DFT results

Within GGA-PBEsol, Mg2Mn2S3Se (space group R3m, no. 160) (remark: not the ground state) is found to have a formation energy of -0.85 eV per atom.
Within GGA-PBEsol, ZnTl2SnSb4 (space group I-42m, no. 121) is found to have a formation energy of 0.09 eV per atom.
Within HSE06 hybrid DFT, Li2CuPS4 (space group I-4, no. 82) is found to have a formation energy of -0.83 eV per atom.
Within vdW-DF-cx, LiCu2PSe4 (space group I-42m) is found to have a formation energy of -0.26 eV per atom.
Within r2SCAN meta-GGA, ScPt2Cu (space group I4/mmm, no. 139) is found to have a formation energy of -0.93 eV per atom.
HfTiGe2 (space group P2/m, no. 10) was studied in optB88-vdW, where its formation energy equals -0.45 eV per atom.
Within vdW-DF3-opt1, Ba2Cu2In (space group Immm) (remark: doubtful: it includes the strain energy of another functional's geometry) is found to have a formation energy of -0.18 eV per atom.
Within r2SCAN meta-GGA, Ni6SnPb (space group Cmmm, no. 65) is found to have a formation energy of 0.05 eV per atom.